Q: What does hybrid DFT (HSE06) give for Zr substituting for Al next to Si substituting for Al in alpha-Al2O3 (space group R-3c, no. 167) (minimum-energy configuration at every charge state) (remark: the pair may not be bound; not checked against measurements)?
A: The P_min (q = +2, EF at VBM), lowest principal value of the elastic dipole tensor Pij (P > 0 for expansion) is 9.0 eV, the intermediate principal component of the defect elastic dipole in charge state +2, Fermi energy at the valence-band maximum, positive for a defect that expands the host is 9.3 eV and the maximum principal elastic dipole, charge +2, EF − E_VBM = 0 (positive for expansion) is 21.0 eV.

Task: estimate the DFT-PBEsol result for the band of the scissor of NH2 bonded to Si (the higher in wavenumber of 2 such; one mode per cell) at the reacting site after the step N-H* + N-Hf(NH2)3* → (N)2Hf(NH2)2* + NH3 (earlier: HfCl4 binds at N-H and loses Cl as HCl, then NH3 replaces the grafted group's Cl with NH2, releasing HCl (three times)) on β-phase Si3N4 (0001) surface with areal densities of 6.0 NH2/nm² and 6.0 NH/nm² (slab model with a cell area of 1.5 nm²) (remark: such values missed their lab check in r2SCAN+rVV10; the product may have lower forms).
Answer: harmonic vibrational frequency 1552 cm⁻¹

Task: estimate the r²SCAN+rVV10 result for the band of the rock of CH3 bonded to O (2 modes per cell) at the reacting site before the step OMe* → H2C=O* + H* (earlier: OMe is adsorbed alone) on bare Mo(110) (1.1 nm² cell) (remark: not checked against measurements).
Answer: out-of-plane IR intensity per cell 0.1 km/mol

Q: What does RPBE on rescaled r²SCAN geometries give for a pair of Ta atoms, each substituting for Cu, in Cu (space group Fm-3m, no. 225) (108-atom host supercell) (remark: the same calculation in r2SCAN missed its lab check on indium's pairs in Cu and Ag; the interaction reaches far, so further shells and periodic images may matter)?
A: The binding energy of the lowest-energy configuration found (positive = attractive) is 0.301 eV.

Q: What does DFT (r2SCAN) give for As at the coincidence interface of Cu(111) with Ru(0001) (substituting for Cu 3.2 Å from the interface plane, one solute atom per 0.72 nm², matched at 13:12 surface cells, rotated by 16.1°, Ru strained by -2.7% and -2.7%) (remark: not checked against measurements; an idealized interface, with no sites tried inside the Ru)?
A: The energy of the segregated solute minus that of the solute on a substitutional site in bulk Cu is -0.06 eV.

Q: What does r²SCAN on r²SCAN+rVV10 geometries give for a free-standing (111) film of 5 cation layers cut from monoclinic (P21/c) HfO2 (with 3 HCl taken up on each face per 49 Å² cell) (remark: not checked against measurements; sensitive to the arrangement of H)?
A: The absolute electrostatic potential energy difference between the vacuum regions on either side of the slab is 0.00 eV.

Task: estimate the hybrid DFT (HSE06) result for H in an interstitial position next to C substituting for N in zinc-blende BN (charge -1, spin 1/2, about Cs symmetry, nucleus: N with 4 B at 1.55 to 1.57 Å, 2.54 Å from the atom with the most spin) (remark: this charge is never the stable one).
Answer: smallest-magnitude principal value of the ¹⁴N hyperfine tensor 8.70 MHz, ¹⁴N HFC principal value Aii (second largest in magnitude) 8.71 MHz, ¹⁴N hyperfine A-tensor eigenvalue with the largest absolute value 10.5 MHz and core-polarization correction to the ¹⁴N Fermi-contact hyperfine coupling -0.18 MHz

Task: estimate the r²SCAN+rVV10 result for the reaction Ge-H* + ZrCp(NMe2)3 → Ge-NMe2* + ZrH(C5H5)(NMe2)2 (ligand's swap with surface hydrogen) on H-terminated Ge(100)-(2×1) with one H per dimer atom (1.28 nm² simulation cell) (remark: not checked against measurements; a lower path may exist).
Answer: activation barrier from the adsorbed state 0.96 eV, energy of the transition state above the separated reactants 0.29 eV, ΔE‡_rev (adsorbed products) 0.11 eV and overall barrier height, largest energy difference between any state and a later, higher one, counting desorption 1.40 eV

Q: What does DFT (r2SCAN) give for H diffusion along the Σ3 (111)[1-10] symmetric tilt grain boundary in fcc Al (remark: this method missed its lab check)?
A: The Ea along [1-10], with any defect formation energy included is 0.23 eV, the Ea along [11-2], with any defect formation energy included is 0.23 eV, the minimum activation energy over directions, referenced to bulk diffusion is 0.02 eV and the effective boundary activation energy with segregation, Qgb + E_seg, minus the bulk activation energy (lowest-Q direction) is -0.02 eV.

Task: estimate the hybrid DFT (HSE06) result for interstitial oxygen near the interface between amorphous ZrO2 and the underlying amorphous Al2O3 (a-ZrO2, 4.3 Å from interface 1, bonding 1 O + 2 Zr (charge +2) / 3 Zr (charge -2)) (remark: one site in one model; a metastable level; includes a wider rearrangement of the stack; the defect moves or rebonds away from this site; its depth differs with its charge; this method missed its lab check; includes rebonding).
Answer: mass-weighted distortion ΔQ (+2/+1) 14.6 amu^½ Å

Task: estimate the r²SCAN+rVV10 result for WS2 (space group P63/mmc, no. 194) (2H, (0001)[1-100] shear, all other stress components relaxed) (remark: not checked against measurements).
Answer: engineering shear strain at peak shear stress 5.2 %

Task: estimate the binary-encounter-Bethe (BEB) theory on G0W0 levels//ωB97X-D3(BJ) result for gaseous MoF2 (name: molybdenum difluoride) (remark: not checked against measurements).
Answer: peak value of the total electron ionisation cross-section Q_ion 7.78 Å² and electron energy at the peak of the ionisation cross section 92 eV

Q: What does HSE06//r²SCAN+rVV10 give for the removal of one surface atom as NH3(g) on (10-10) surface of AlN, capped with one NH2 per top-layer Al and one H per top-layer N, after uptake of 8.6 HCl per nm² (in-plane supercell area: 0.93 nm2) (remark: not checked against measurements; a rebuilt layer, which a real surface needn't reach; an upper bound)?
A: The energy required for removal at the least strongly held site found, any ligands being taken from the surface is 1.06 eV.

Task: estimate the DFT (r2SCAN) result for an O atom (bonded to 4 In; 3.72 Å from the defect) at interstitial H (charge -1; as a hydroxyl; nearest metals In at 2.4 Å, In at 2.7 Å, In at 2.8 Å, Ga at 2.9 Å and In at 3.4 Å) in amorphous In-Ga-Zn oxide (In:Ga:Zn = 10:1:1) (remark: such values missed their lab check; a learned potential made the glass; the structure isn't a minimum in HSE06; it may ionize in a larger cell; metals trap two of the electrons, and in HSE06 such forms are almost never as stable as charge +1; includes a lasting rearrangement of the glass).
Answer: ¹⁷O quadrupole coupling constant (C_Q) -3.62 MHz and EFG asymmetry parameter η 0.51

Task: estimate the r²SCAN+rVV10 result for a free-standing (101)-cut membrane of rutile-structured GeO2 (P42/mnm) comprising 6 cationic layers (2×1 (46 Å²), 2×[O ⟶ 2 F] on each face) (remark: not checked against measurements).
Answer: interlayer relaxation between cation layers 1 and 2 relative to the bulk (numbered from the surface, averaged over both faces) -1.2 %, interlayer relaxation between cation layers 2 and 3 relative to the bulk (numbered from the surface, averaged over both faces) 0.3 % and interlayer relaxation between cation layers 3 and 4 relative to the bulk (numbered from the surface, averaged over both faces) -0.1 %

Q: What does harmonic transition-state theory on optB88-vdW//rev-vdW-DF2 give for the Cu(dmap)2* to Cu(CH3N(CH3)CH2CH(CH2)O)(dmap)* + H* step on Al-terminated θ-CuAl2(001) at a CH3 precoverage of 3.8 per nm² (1.83 nm² cell, dmap: 1-dimethylamino-2-propoxide) (remark: the same calculation in rev-vdW-DF2 missed its lab check on clean surfaces' barriers; the surface itself rearranges; the layer rearranges into a higher form than its reference, and a lower one may exist; a pose with a barely broken bond is lower; an adsorbed state may be short-lived; the search may have missed a lower arrangement of the layer; may be too fast, as any rise to the separated fragments isn't counted)?
A: The lg(k_fwd/s⁻¹) at 200 °C is -1.7, the lg(k_fwd/s⁻¹) at 300 °C is 0.8 and the lg(k_fwd/s⁻¹) at 400 °C is 2.6.